Calculated properties

ωB97X-D3(BJ) predicts that the gas-phase ligand exchange Ni(acac)2 + AlH(CH3)2 → NiH(acac) + Al(acac)(CH3)2 (acac: acetylacetonate) (remark: a ground state's spin is unsure) has a Ni–O bond distance (reacting bond, first reactant) of 1.93 Å, a Mayer bond order of the first reactant's reacting nickel–oxygen bond of 1.03 and a Hirshfeld partial charge on the Ni atom of the first reactant of 0.42 e. ωB97X-D3(BJ) predicts that the transition state of the gas-phase ligand exchange Ni(acac)2 + SiCl4 → Ni(acac)Cl + SiCl3OC(CH3)(CHC(CH3)(O)) (triplet path, step 1 of 2; acac: acetylacetonate) has a d(Ni–O) for the bond broken by the reaction of 1.96 Å, a MBO of the Ni–O bond that breaks in the reaction of 0.81, a d(Si–Cl) for the bond broken by the reaction of 2.08 Å, a MBO of the Si–Cl bond that breaks in the reaction of 1.05, a distance between the Ni and Cl atoms that become bonded in the reaction of 2.47 Å and a Mayer bond order of the Ni–Cl bond formed in the reaction of 0.32.